Calculated properties

## InGaN2 in Pmc21, -1.5% uniaxial strain along [001]
GGA-PBE results
remark: doubtful
σ (uniaxial, tension positive): -3.376 GPa

## rubidium copper titanium nitride (RbCuTiN2) in P-4m2, #115, +1.5% strain along [001], no Poisson relaxation
GGA-PBEsol results
remark: doubtful
σ (uniaxial, tension positive): 1.846 GPa

## CuAl5 in P-3m1, -4.5% uniaxial strain along [0001]
GGA-PBEsol results
σ (uniaxial, tension positive): -1.700 GPa

## Cs4SnPI3 in P-6m2, #187, +1.5% strain along [0001], no Poisson relaxation
GGA-PBE results
σ (uniaxial, tension positive): 0.691 GPa

## CuAu-I-type Ga2AsSb, uniaxial strain ∥ [001]: +4.5%
GGA-PBE results
remark: doubtful
σ (uniaxial, tension positive): 3.034 GPa

## B20 CoSi in P213, -4.5% uniaxial strain along [110]
GGA-PBEsol results
remark: doubtful
σ (uniaxial, tension positive): -16.58 GPa

## Sn5Ge3Si4 in P3m1, #156, uniaxial strain ∥ [1-100]: -4.5%
GGA-PBEsol results
σ (uniaxial, tension positive): -3.644 GPa

## B-α CsSnI3, +2.4% strain along [111], no Poisson relaxation
r²SCAN results
σ (uniaxial, tension positive): 0.550 GPa